pyrophanite (MnTiO3) (R-3)
functional: the RPA on the spins' coupling (on r²SCAN+U's orbitals)
FM stabilisation energy in the random-phase approximation (RPA): -30 meV per magnetic atom

CaFe3Ti4O12 (Im-3)
functional: the RPA on the spins' coupling (on r²SCAN+U's orbitals)
remark: too small to rank the orders
FM stabilisation energy in the random-phase approximation (RPA): -1 meV per magnetic atom